First-principles data

Q: What does DFT (LDA) give for NiCuAl2 [Cmmm]?
A: The volume per atom is 13.8 Å³ per atom.

Task: estimate the DFT-PBEsol result for PtZnOSe [R3m].
Answer: formation energy per atom -0.44 eV atom⁻¹